DFT results

V6WN7 in R-3, rhombohedral, neutral N-site vacancy (next to 6 V), cell size N_atoms = 28 by r²SCAN -> average outward relaxation of the first-neighbor shell around the defect -0.145 Å, maximum change in position of a host atom 0.193 Å
ScCu2InO4 in P2/m, neutral In-on-Cu antisite (site 2 of 2), 32-atom cell by GGA-PBE -> average outward relaxation of the first-neighbor shell around the defect 0.111 Å, maximum change in position of a host atom 0.303 Å
Sn2Si4C3Ge3 in Pmm2, neutral C-on-Sn antisite, 24-atom cell by GGA-PBEsol -> average outward relaxation of the first-neighbor shell around the defect -0.552 Å, maximum change in position of a host atom 0.561 Å
MgCuAl4O8 in F-43m, neutral Al vacancy, 28-atom cell by GGA-PBEsol -> average outward relaxation of the first-neighbor shell around the defect 0.190 Å, maximum change in position of a host atom 0.214 Å
ordered Ge0.5Si2.5N4 in Pm, monoclinic, neutral N-site vacancy (site 3 of 8), cell size N_atoms = 28 by GGA-PBE -> average outward relaxation of the first-neighbor shell around the defect -0.129 Å, maximum change in position of a host atom 0.368 Å
ordered Mg0.25Zn0.75S0.5Se0.5 in Amm2, orthorhombic, neutral S-site vacancy, cell size N_atoms = 32 by GGA-PBEsol -> average outward relaxation of the first-neighbor shell around the defect -0.189 Å, maximum change in position of a host atom 0.648 Å
MgRbHBr2 in Pmmm, orthorhombic, neutral Mg-site vacancy, cell size N_atoms = 30 by GGA-PBEsol -> average outward relaxation of the first-neighbor shell around the defect -0.052 Å, maximum change in position of a host atom 2.578 Å
GaAl2PAs2 in P3m1, neutral Ga vacancy, 24-atom cell by GGA-PBEsol -> average outward relaxation of the first-neighbor shell around the defect -0.235 Å, maximum change in position of a host atom 0.295 Å